Computed values

With HSE06+D3(BJ), we obtain for a neutral antimony-site vacancy (V$_{Sb}$) (site 5 of 5) in trigonal BiSb$_5$Se$_2$Te$_7$ (P3m1) (45-atom simulation cell) a calculated electronic gap between occupied and empty levels of 0.000 eV.
With rev-vdW-DF2, we obtain for a selenium-for-germanium substitution (Se$_{Ge}$) in rhombohedral GST124 (GeSb$_2$Te$_4$) (R3m) (on 1 of 4 sublattice sites) a calculated electronic gap between occupied and empty levels of 0.111 eV.
Calculations on W substituting for Hf in HfO2 (P42/nmc) (1 in 16) with PBEsol yield a calculated electronic gap between occupied and empty levels of 1.125 eV.
Calculations on a neutral interstitial lithium atom (Li$_{i}$) in monoclinic Sc$_2$Br$_2$Cl (C2/m) (30-atom simulation cell) with DD-RSH-CAM yield a calculated electronic gap between occupied and empty levels of 0.000 eV.
With MS0, we obtain for orthorhombic HgCu$_2$SiSe$_2$Te$_2$ (Fmm2) a calculated electronic gap between occupied and empty levels of 0.057 eV.
With HSE06, we obtain for an oxygen-for-sulfur substitution (O$_{S}$) in monoclinic LiSbS (P2$_1$/m) (on 1 of 8 sublattice sites) a calculated electronic gap between occupied and empty levels of 0.000 eV.
Calculations on tetragonal FeCrTl$_2$F$_6$ (I4/mmm) with vdW-DF-C09 yield a calculated electronic gap between occupied and empty levels of 0.176 eV.
With HSE06+D3(BJ), we obtain for an arsenic-for-tellurium substitution (As$_{Te}$) in hexagonal WSTe (P$\bar{6}$m2) (on 1 of 8 sublattice sites) a calculated electronic gap between occupied and empty levels of 0.000 eV.